First-principles data

DFT-LDA run on A-type Y2O3 [P-3m1], (11-20) surface, 5.5 Å film (remark: doubtful: it includes the strain energy of another functional's geometry) finished: E_surf = 1.89 J m-2; vs observed: Y2O3 (cubic, Ia-3): mean surface energy 1.66 J/m² (surface enthalpy)